Computed values

compound, space group, case, functional, remark, result
InGaZnO₄, R3m, "calcium replacing zinc, site fraction 1/4", r²SCAN, -, lattice parameter along the a axis 3.335 Å; unit-cell edge length c 26.08 Å; average distance from the dopant site to its 4 nearest neighbors 2.184 Å; change in average atomic volume 2.736 %
rock salt YP, -, -, HSE06, -, D(E) averaged from about 0.4 eV below to about 0.4 eV above E_F 0.048 states/eV per atom
La3Ag3In, P-1, "(010) surface, 11.2 Å film", vdW-DF3-opt1, doubtful: it includes the strain energy of another functional's geometry, surface formation energy 0.85 J/m2
SnGeSTe, Pm, "sheet, 2 layers", r²SCAN, doubtful, ionization potential (IP) 5.06 eV
ordered Ba₀.₂₅Sr₀.₅Ca₀.₂₅Se, P2/m, -, HSE06, -, computed largest energy gap near the Fermi level 2.942 eV; computed energy gap between occupied and unoccupied states 2.942 eV
Co₃AgCu₂ (112̄0), P3m1, film thickness 3.8 Å, PET-OMat-S (machine-learned potential), -, surface formation energy 1.69 J/m2
W2SnS5Te, Cm, "sheet, 1 layer", HISS, doubtful, electron affinity (EA) 5.33 eV
Cs₂TaVCl₁₂, P2/m, -, HSE06, -, density 2.759 g/cc; mean nearest-neighbour distance 2.477 Å; lattice parameter along the a axis 8.289 Å; b lattice parameter 7.553 Å; unit-cell edge length c 9.133 Å; conventional-cell β 103.6 degrees
CaIrIn2, Cmcm, "(001) surface, 8.0 Å film", r²SCAN, -, D(E) averaged from about 0.2 eV below to about 0.2 eV above E_F 0.499 states/eV per atom
CuPSe (001), Pnma, film thickness 8.0 Å, MACE-MPA-0 (machine-learned potential), -, surface formation energy 0.78 J/m2
Cu₂GeS₃, Cmc2₁, -, r2SCAN+rVV10, -, volume per atom 18.1 Å³ per atom
Co₂Al, I4/mcm, -, r²SCAN, -, volume per atom 12.1 Å³ per atom
ordered In₀.₅Ga₀.₅P, R3m, "neutral antisite indium on the gallium sublattice (site 2 of 4), 48 atoms per supercell, pure elements as reference", r2SCAN+rVV10, doubtful: it includes the strain energy of another functional's geometry, defect formation enthalpy ΔH_f 0.13 eV
Na₂B₂Se₇, P1̄, -, r²SCAN, -, lattice parameter along the a axis 6.766 Å; b lattice parameter 8.218 Å; unit-cell edge length c 11.08 Å
MgCuSnS₄, Imma, "bismuth replacing magnesium, site fraction 1/4", PBEsol, -, energy of substitution 1.43 eV
In2Ga2PSb3, P3m1, -, PET-OMat-S (machine-learned potential), -, single-crystal elastic constant C44 20.22 GPa; Hill-averaged Poisson ratio 0.272; Vickers hardness (empirical model) 3.518 GPa; polycrystalline longitudinal elastic wave velocity v_l 3.792 km s⁻¹; aggregate shear-wave velocity V_S 2.122 km s⁻¹; θ_D from elastic constants 224.6 K